Simulation summary

ordered PtSn0.5Si0.5Se (space group P2_1, No. 4), temperature: 900, bands: hse06, carriers: holes, doping: 19; r2SCAN's bands fitted to HSE06's (with spin-orbit coupling); energy gap Eg of the band structure used, at the HSE06+SOC level: 0.84 eV
BN (space group P6_3/mmc, No. 194), temperature: 300, bands: hse06, carriers: holes, doping: 19; r2SCAN's bands fitted to HSE06's (with spin-orbit coupling); energy gap Eg of the band structure used, at the HSE06+SOC level: 5.62 eV
ThRhSb (space group F-43m, No. 216), temperature: 900, bands: hse06, carriers: holes, doping: 19; r2SCAN's bands fitted to HSE06's (with spin-orbit coupling); energy gap Eg of the band structure used, at the HSE06+SOC level: 1.15 eV
PbS5 (space group P2_1/m, No. 11), temperature: 300, bands: hse06, carriers: holes, doping: 19; r2SCAN's bands fitted to HSE06's (with spin-orbit coupling); energy gap Eg of the band structure used, at the HSE06+SOC level: 0.67 eV
W3Te4Se2 (space group C2/c, No. 15), temperature: 900, bands: hse06, carriers: electrons, doping: 19; r2SCAN's bands fitted to HSE06's (with spin-orbit coupling); energy gap Eg of the band structure used, at the HSE06+SOC level: 1.28 eV
Cs2MgSnCl6 (space group Fm-3m, No. 225), temperature: 600, bands: hse06, carriers: holes, doping: 19; r2SCAN's bands fitted to HSE06's (with spin-orbit coupling); energy gap Eg of the band structure used, at the HSE06+SOC level: 3.87 eV
Se5S (space group C2/c, No. 15), temperature: 600, bands: hse06, carriers: electrons, doping: 19; r2SCAN's bands fitted to HSE06's (with spin-orbit coupling); energy gap Eg of the band structure used, at the HSE06+SOC level: 1.56 eV
Sb2Te3 (space group Pnma, No. 62), temperature: 600, bands: hse06, carriers: electrons, doping: 19; r2SCAN's bands fitted to HSE06's (with spin-orbit coupling); energy gap Eg of the band structure used, at the HSE06+SOC level: 0.45 eV
Bi2SeS2 (space group Pnma, No. 62); r2SCAN's bands fitted to HSE06's (with spin-orbit coupling); energy gap Eg of the band structure used, at the HSE06+SOC level: 1.16 eV
Ga3PTe3 (space group Cc, No. 9), temperature: 900, bands: hse06, carriers: holes, doping: 19; r2SCAN's bands fitted to HSE06's (with spin-orbit coupling); energy gap Eg of the band structure used, at the HSE06+SOC level: 1.10 eV
Te3S (space group P3121), temperature: 300, bands: hse06, carriers: electrons, doping: 19; r2SCAN's bands fitted to HSE06's (with spin-orbit coupling); energy gap Eg of the band structure used, at the HSE06+SOC level: 0.99 eV
CdGe6Te7 (space group R3), temperature: 600, bands: hse06, carriers: holes, doping: 19; r2SCAN's bands fitted to HSE06's (with spin-orbit coupling); energy gap Eg of the band structure used, at the HSE06+SOC level: 0.43 eV
Ba2SrC4N2 (space group P2_1/c, No. 14), temperature: 900, bands: hse06, carriers: electrons, doping: 19; r2SCAN's bands fitted to HSE06's (with spin-orbit coupling); energy gap Eg of the band structure used, at the HSE06+SOC level: 2.98 eV
KBaBiUO7 (space group Imma, No. 74), temperature: 900, bands: hse06, carriers: electrons, doping: 19; r2SCAN's bands fitted to HSE06's (with spin-orbit coupling); energy gap Eg of the band structure used, at the HSE06+SOC level: 2.59 eV
Na2AuP (space group C2/c, No. 15); r2SCAN's bands fitted to HSE06's (with spin-orbit coupling); energy gap Eg of the band structure used, at the HSE06+SOC level: 0.98 eV
ordered SiTe0.5S0.5 (space group P2_1, No. 4), temperature: 900, bands: hse06, carriers: holes, doping: 19; r2SCAN's bands fitted to HSE06's (with spin-orbit coupling); energy gap Eg of the band structure used, at the HSE06+SOC level: 1.00 eV